Simulation summary

According to PBEsol, Ag$_2$FeVS$_4$ (Amm2) (remark: not the ground state) has a net magnetic moment of 0.11 μB per atom.

According to r2SCAN, LiBa2AgBr6 (R3) has a formation energy of -2.02 eV per atom.